{"formula": "SrAlSn", "sg": "P-6m2", "xc": "PET-OMat-S (machine-learned potential)", "C44 [GPa]": 21.84, "VRH Poisson's ratio": 0.233, "vL (polycrystal) [km/s]": 4.237, "polycrystalline transverse sound velocity [km/s]": 2.500, "elastic Debye temperature θD [K]": 265.8}
{"formula": "CsNaAg2Te2", "sg": "P-3m1", "xc": "SevenNet-0+D3(BJ) (machine-learned potential)", "C44 [GPa]": 9.53, "VRH Poisson's ratio": 0.326, "vL (polycrystal) [km/s]": 2.546, "polycrystalline transverse sound velocity [km/s]": 1.293, "elastic Debye temperature θD [K]": 138.9}
{"formula": "AsTeBr", "sg": "P63mc", "xc": "PET-OMat-S+D3(BJ) (machine-learned potential)", "C44 [GPa]": 12.40, "VRH Poisson's ratio": 0.230}
{"formula": "YRh2PtB", "sg": "P4/mmm", "xc": "PET-OMat-S (machine-learned potential)", "C44 [GPa]": 46.82, "VRH Poisson's ratio": 0.329, "vL (polycrystal) [km/s]": 4.983, "polycrystalline transverse sound velocity [km/s]": 2.516, "elastic Debye temperature θD [K]": 339.4}
{"formula": "HfCuGeSi", "sg": "P4/nmm", "xc": "SevenNet-l3i5 (machine-learned potential)", "C44 [GPa]": 62.27, "VRH Poisson's ratio": 0.323, "vL (polycrystal) [km/s]": 4.647, "polycrystalline transverse sound velocity [km/s]": 2.376, "elastic Debye temperature θD [K]": 315.4}
{"formula": "KLiMgS2", "sg": "I-4m2", "xc": "MACE-MPA-0+D3(BJ) (machine-learned potential)", "C44 [GPa]": 6.67, "VRH Poisson's ratio": 0.275}
{"formula": "AgMg2AlSe4", "sg": "I-42m", "xc": "PET-OMAD-S (machine-learned potential)", "C44 [GPa]": 20.31, "VRH Poisson's ratio": 0.359, "vL (polycrystal) [km/s]": 4.203, "polycrystalline transverse sound velocity [km/s]": 1.969, "elastic Debye temperature θD [K]": 225.4}
{"formula": "Sc3AgAl2", "sg": "P4/mmm", "xc": "HSE", "C44 [GPa]": 78.46, "VRH Poisson's ratio": 0.284, "vL (polycrystal) [km/s]": 5.713, "polycrystalline transverse sound velocity [km/s]": 3.135, "elastic Debye temperature θD [K]": 385.6}
{"formula": "K2BeGeTe4", "sg": "I-4", "xc": "PET-OMat-S (machine-learned potential)", "C44 [GPa]": 10.67, "VRH Poisson's ratio": 0.366, "vL (polycrystal) [km/s]": 2.643, "polycrystalline transverse sound velocity [km/s]": 1.215, "elastic Debye temperature θD [K]": 124.7}
{"formula": "InAl5As4P2", "sg": "P3m1", "xc": "PET-OMAD-S (machine-learned potential)", "C44 [GPa]": 29.10, "VRH Poisson's ratio": 0.287, "empirical-model Hv [GPa]": 5.273, "vL (polycrystal) [km/s]": 5.625, "polycrystalline transverse sound velocity [km/s]": 3.073, "elastic Debye temperature θD [K]": 359.4}
{"formula": "Zr2Ru", "sg": "I4/mmm", "xc": "PET-OMAD-S (machine-learned potential)", "C44 [GPa]": 59.22, "VRH Poisson's ratio": 0.295, "vL (polycrystal) [km/s]": 5.014, "polycrystalline transverse sound velocity [km/s]": 2.704, "elastic Debye temperature θD [K]": 340.2}
{"formula": "Ga4AlP2Bi3", "sg": "R3m", "xc": "SevenNet-0 (machine-learned potential)", "C44 [GPa]": 13.91, "VRH Poisson's ratio": 0.356, "vL (polycrystal) [km/s]": 3.115, "polycrystalline transverse sound velocity [km/s]": 1.473, "elastic Debye temperature θD [K]": 163.3}